Calculated properties

According to DFT-r2SCAN, MoRh₂Pt₆ (P4₂/mnm, tetragonal) has a mean Bader basin volume (Mo) of 11.7 Å³, a mean Bader basin volume (Rh) of 13.6 Å³ and a mean Bader basin volume (Pt) of 15.8 Å³. According to DFT-r2SCAN, BaScO(AsO₄) (C2/c, monoclinic) has a mean Bader basin volume (Ba) of 23.5 Å³, a mean Bader basin volume (Sc) of 8.8 Å³, a mean Bader basin volume (As) of 7.8 Å³ and a mean Bader basin volume (O) of 15.6 Å³. At the r2SCAN+rVV10 level, SrPtAuBi2 (P21/m) shows a mean Bader basin volume (Sr) of 20.7 Å³, a mean Bader basin volume (Pt) of 28.5 Å³, a mean Bader basin volume (Au) of 26.4 Å³ and a mean Bader basin volume (Bi) of 27.7 Å³. According to DFT-r2SCAN, K₃Ir₂O₆ (R3̄, rhombohedral) has a mean Bader basin volume (K) of 20.1 Å³, a mean Bader basin volume (Ir) of 12.6 Å³ and a mean Bader basin volume (O) of 15.2 Å³. At the r2SCAN+rVV10 level, Fr₂MgTe₂ (Ibam, orthorhombic) shows a mean Bader basin volume (Fr) of 47.9 Å³, a mean Bader basin volume (Mg) of 7.4 Å³ and a mean Bader basin volume (Te) of 61.1 Å³. At the DFT-r2SCAN level, Sr₂CuZn₇ (P4̄m2, tetragonal) shows a mean Bader basin volume (Sr) of 19.2 Å³, a mean Bader basin volume (Cu) of 18.7 Å³ and a mean Bader basin volume (Zn) of 20.0 Å³. At the r2SCAN+rVV10 level, AgSb (Cmcm, orthorhombic) shows a mean Bader basin volume (Ag) of 18.4 Å³ and a mean Bader basin volume (Sb) of 26.4 Å³. At the r2SCAN+rVV10 level, UO₂Br₂·3H₂O (P2₁/c, monoclinic) shows a mean Bader basin volume (U) of 15.5 Å³, a mean Bader basin volume (O) of 17.2 Å³, a mean Bader basin volume (H) of 2.1 Å³ and a mean Bader basin volume (Br) of 38.5 Å³. At the DFT-r2SCAN level, VW₆Mo₅ (Immm, orthorhombic) shows a mean Bader basin volume (V) of 10.2 Å³, a mean Bader basin volume (W) of 16.9 Å³ and a mean Bader basin volume (Mo) of 15.0 Å³. At the DFT-r2SCAN level, ErCu4Cd (F-43m) shows a mean Bader basin volume (Er) of 14.8 Å³, a mean Bader basin volume (Cu) of 14.1 Å³ and a mean Bader basin volume (Cd) of 18.7 Å³. According to DFT-r2SCAN, Mn₃FeN (Pm3̄m, cubic) has a mean Bader basin volume (Mn) of 11.7 Å³, a mean Bader basin volume (Fe) of 15.5 Å³ and a mean Bader basin volume (N) of 9.2 Å³. At the r2SCAN+rVV10 level, NbS₃ (P2₁/m, monoclinic) shows a mean Bader basin volume (Nb) of 11.6 Å³ and a mean Bader basin volume (S) of 20.4 Å³. According to DFT-r2SCAN, HfCoIn (P6̄2m, hexagonal) has a mean Bader basin volume (Hf) of 15.0 Å³, a mean Bader basin volume (Co) of 17.3 Å³ and a mean Bader basin volume (In) of 19.6 Å³. According to DFT-r2SCAN, CuNiS₂ (Pmn2₁, orthorhombic) has a mean Bader basin volume (Cu) of 12.4 Å³, a mean Bader basin volume (Ni) of 10.3 Å³ and a mean Bader basin volume (S) of 19.0 Å³. According to DFT-r2SCAN, Eu₂Pd₂In (C2/c, monoclinic) has a mean Bader basin volume (Eu) of 21.4 Å³, a mean Bader basin volume (Pd) of 25.5 Å³ and a mean Bader basin volume (In) of 27.0 Å³. At the DFT-r2SCAN level, Li₂Ca₂Ta₃O₁₀ (I4/mmm, tetragonal) shows a mean Bader basin volume (Li) of 3.3 Å³, a mean Bader basin volume (Ca) of 12.5 Å³, a mean Bader basin volume (Ta) of 9.2 Å³ and a mean Bader basin volume (O) of 14.5 Å³. At the DFT-r2SCAN level, BaMg₄Ge₂ (P4₂/mnm, tetragonal) shows a mean Bader basin volume (Ba) of 28.1 Å³, a mean Bader basin volume (Mg) of 11.7 Å³ and a mean Bader basin volume (Ge) of 47.4 Å³. At the DFT-r2SCAN level, Sc₂Zn₃Sn₃ (Pmmm, orthorhombic) shows a mean Bader basin volume (Sc) of 12.2 Å³, a mean Bader basin volume (Zn) of 18.4 Å³ and a mean Bader basin volume (Sn) of 26.0 Å³. According to DFT-r2SCAN, Ti₆IrAu (Pm3̄, cubic) has a mean Bader basin volume (Ti) of 12.1 Å³, a mean Bader basin volume (Ir) of 28.8 Å³ and a mean Bader basin volume (Au) of 27.2 Å³. At the DFT-r2SCAN level, Ti₇Rh₄Ir₂B₈ (Pm, monoclinic) shows a mean Bader basin volume (Ti) of 8.6 Å³, a mean Bader basin volume (Rh) of 16.3 Å³, a mean Bader basin volume (Ir) of 18.2 Å³ and a mean Bader basin volume (B) of 9.0 Å³. At the r2SCAN+U level, KFe(NO₃)(PO₄) (P1̄, triclinic) shows a mean Bader basin volume (K) of 21.0 Å³, a mean Bader basin volume (Fe) of 7.9 Å³, a mean Bader basin volume (P) of 2.8 Å³, a mean Bader basin volume (N) of 5.6 Å³ and a mean Bader basin volume (O) of 15.4 Å³. According to DFT-r2SCAN, HfFeB₃ (Cmcm, orthorhombic) has a mean Bader basin volume (Hf) of 10.8 Å³, a mean Bader basin volume (Fe) of 10.1 Å³ and a mean Bader basin volume (B) of 8.6 Å³. At the DFT-r2SCAN level, ScNbZn17 (R3m) shows a mean Bader basin volume (Sc) of 12.7 Å³, a mean Bader basin volume (Nb) of 18.2 Å³ and a mean Bader basin volume (Zn) of 14.5 Å³. At the r2SCAN+rVV10 level, C₆H₄Cu₂N₂S₂ (Ama2, orthorhombic) shows a mean Bader basin volume (Cu) of 15.8 Å³, a mean Bader basin volume (C) of 10.3 Å³, a mean Bader basin volume (N) of 15.6 Å³, a mean Bader basin volume (H) of 5.9 Å³ and a mean Bader basin volume (S) of 22.7 Å³.